1. CoPtO2 delafossite: v2-sregTM (remark: doubtful: the average over energy may be far from the value at the Fermi level itself, and can even change the other way) DOS near E_F (about ±0.2 eV) 0.133 states/eV per atom
2. hexagonal Pt4HfYGe2 in #187: DFT (r2SCAN) DOS near E_F (about ±0.2 eV) 0.177 states/eV per atom
3. tetragonal Ni2PtSc3 in #123: hybrid DFT (HSE06) DOS near E_F (about ±0.2 eV) 0.482 states/eV per atom
4. tetragonal SnZn2Al3 in #123: DFT (PBEsol) DOS near E_F (about ±0.2 eV) 0.440 states/eV per atom
5. orthorhombic Mo4W3Ta in #47: hybrid DFT (HSE06) DOS near E_F (about ±0.2 eV) 0.422 states/eV per atom
6. rhombohedral TiMo2S3Se3 in #146: PBEsol+SOC DOS near E_F (about ±0.2 eV) 0.480 states/eV per atom
7. tetragonal AuRhHf4 in #123: r2SCAN+SOC DOS near E_F (about ±0.2 eV) 0.524 states/eV per atom
8. RhB2 in Pmmn: DFT (PBEsol) DOS near E_F (about ±0.2 eV) 0.471 states/eV per atom, isotropically averaged Drude plasma energy 4.984 eV, bulk resistivity × MFP, directional mean 9.193 10⁻¹⁶ Ω m²